Calculated properties

Crystal & Space group & Method & Result \\
\hline
Cu3Au2Ga & Cmmm & r2SCAN & field gradient Vzz (Ga) 0.29 ×10²¹ V/m²; field gradient's asymmetry (Ga) 0.43; quadrupole coupling size (Ga) 1.19 MHz; highest NQR line (Ga) 0.612 MHz \\
Y6Bi3As2Te & C2/m & r2SCAN+rVV10 & interband ε2 (0.5 eV) 1.1; interband ε2 (0.75 eV) 0.79; interband ε2 (1 eV) 3.3; interband ε2 (1.25 eV) 7.1; interband ε2 (1.5 eV) 8.8; interband ε2 (2 eV) 10 \\